triclinic MnO4Ta (P-1) / r2SCAN+U / capacity on filling it with Li 87 mAh/g
GdVO4 (I41/amd) / r2SCAN+U / capacity on filling it with Li 96 mAh/g
Magnéli phase O17V9 / r2SCAN+U / capacity on filling it with Li 36 mAh/g
SrBiVO5 (P-1) / r2SCAN+U / capacity on filling it with Li 62 mAh/g
triclinic Ni9O10 (P-1) / derived from the filling of voids (a learned potential's choice of filling) / capacity on filling it with Li 39 mAh/g
monoclinic Ca2Ni3O8 (C2/m) / derived from the filling of voids (a learned potential's choice of filling) / capacity on filling it with Li 69 mAh/g
tetragonal CaO9V4 (P4/n) / r2SCAN / capacity on filling it with Li 258 mAh/g
monoclinic NiO4W (P2/c) / r2SCAN+U / capacity on filling it with Li 85 mAh/g
murdochite-type MnNi6O8 (Fm-3m) / derived from the filling of voids (a learned potential's choice of filling) / capacity on filling it with Li 49 mAh/g